Crystal; Space group; Case; Theory; Remark; Result
Zr2Pt2AlBi; Fdd2, #43; Ag atom occupying a Pt lattice site (Ag_Pt), 1 in 8; HSE06; doubtful: the k-mesh, or the interpolation on it, may be too coarse; theoretical maximum bandgap in the neighbourhood of the Fermi energy 1.047 eV
SrHfP2O8; C2/m, #12; -; DD-RSH-CAM+SOC; -; "theoretical maximum bandgap in the neighbourhood of the Fermi energy 9.203 eV; theoretical E_LUMO − E_HOMO 9.203 eV"
Sc2Zn3O6; R3m, #160; neutral Zn vacancy (V_Zn) (site 3 of 3), 44-atom cell; r2SCAN-L; -; "theoretical maximum bandgap in the neighbourhood of the Fermi energy 2.343 eV; theoretical E_LUMO − E_HOMO 0.000 eV"
BaAgF5; P-1, #2; neutral F vacancy (V_F) (site 2 of 5), 28-atom cell; HSE06; -; "theoretical maximum bandgap in the neighbourhood of the Fermi energy 3.726 eV; theoretical E_LUMO − E_HOMO 2.277 eV; cell spin magnetic moment 1 μB; largest single-site spin moment (m_max) 0.591 μB"
KScTi2O6; C2/c, #15; Ca atom occupying a Sc lattice site (Ca_Sc), 1 in 4; r2SCAN; -; "theoretical maximum bandgap in the neighbourhood of the Fermi energy 3.024 eV; theoretical E_LUMO − E_HOMO 0.799 eV"
BePbZn6S8; Cm, #8; neutral S vacancy (V_S) (site 2 of 8), 32-atom cell; HSE06; -; "theoretical maximum bandgap in the neighbourhood of the Fermi energy 1.842 eV; theoretical E_LUMO − E_HOMO 1.842 eV"
BeHgS2; I-42d; Ag substituting for Be, 1 in 8; HSE06; doubtful: differences from other cells or methods may come from unequal k-meshes, smearings or other settings; "theoretical maximum bandgap in the neighbourhood of the Fermi energy 1.634 eV; cell spin magnetic moment 1 μB; largest single-site spin moment (m_max) 0.157 μB"
Mg3Pb3S4Se2; C2, #5; -; r2SCAN; -; "theoretical maximum bandgap in the neighbourhood of the Fermi energy 1.584 eV; theoretical E_LUMO − E_HOMO 1.584 eV"
ordered KLi2As0.5Sb0.5; Pmm2, #25; Ge atom occupying a Sb lattice site (Ge_Sb), 1 in 4; DD-PBE0; doubtful; theoretical maximum bandgap in the neighbourhood of the Fermi energy 0.819 eV
BiBO3; P21/c; Se substituting for O (site 1 of 3), 1 in 24; r2SCAN; -; "theoretical maximum bandgap in the neighbourhood of the Fermi energy 3.442 eV; theoretical E_LUMO − E_HOMO 3.442 eV"
Sr2IrNiO6; I4/m, #87; K atom occupying a Sr lattice site (K_Sr), 1 in 8; HSE06; -; "theoretical maximum bandgap in the neighbourhood of the Fermi energy 1.262 eV; theoretical E_LUMO − E_HOMO 0.000 eV; cell spin magnetic moment 19 μB; largest single-site spin moment (m_max) 1.794 μB"
Cd5Zn2Te7; R3m, #160; Bi atom occupying a Te lattice site (Bi_Te) (site 5 of 7), 1 in 21; HSE06; doubtful: the k-mesh, or the interpolation on it, may be too coarse; "theoretical maximum bandgap in the neighbourhood of the Fermi energy 0.966 eV; cell spin magnetic moment 0.000 μB; largest single-site spin moment (m_max) 0.000 μB"